PbZnTe<sub>2</sub> in No. 166; GGA-PBEsol; energy of formation -0.24 eV per atom
TaRuSb in F-43m; LDA+SOC; shear modulus (Hill average) 76.56 GPa; Young's modulus (Hill average) 203.9 GPa; elastic constant C11 301.3 GPa; elastic constant C12 152.9 GPa; elastic constant C44 78.18 GPa; Poisson's ratio (Hill average) 0.332
In<sub>3</sub>Ga<sub>3</sub>Al<sub>2</sub>N<sub>8</sub> in No. 8, biaxially strained by -1.5% in the (100) plane; GGA-PBE; lattice constant a 22.66 Å; lattice constant b 3.270 Å; lattice constant c 5.679 Å; density 5.866 g/cm³; mean distance to the nearest neighbour 1.967 Å; shortest distance from N to its first shell of neighbours 1.868 Å
SnSi<sub>2</sub> in No. 44, +3.38% shear, axes [010] and [001]; r2SCAN meta-GGA; hole mass (harmonic mean over directions) 0.151 m_e; energy relative to the unstrained cell 5.273 meV/atom; shear stress 2.026 GPa
Zn<sub>4</sub>Se<sub>3</sub>Te in No. 156; GGA-PBE; hole mass (harmonic mean over directions) 0.264 m_e
KCu<sub>2</sub>NbSe<sub>4</sub> in No. 40, -2.4% equibiaxial strain in (001), other strain components zero; GGA-PBE; mean distance to the nearest neighbour 2.557 Å; shortest distance from Nb to its first shell of neighbours 2.419 Å; longest distance from Nb to its first shell of neighbours 2.472 Å
Pt<sub>3</sub>Au in No. 221; PET-OMat-S (machine-learned potential); longitudinal speed of sound in a polycrystal 3.564 km/s; transverse speed of sound in a polycrystal 1.383 km/s; elastic Debye temperature 184.7 K
MnCoPd3Ni3 in P-4m2, +3% biaxial strain in the (100) plane; GGA-PBEsol; net moment 1.06 μB per atom